Simulation summary

[DD-RSH-CAM] t-ZrO2, Gd_Zr center: displacement of the Gd atom from the lattice site (charge +1) = 0.08 Å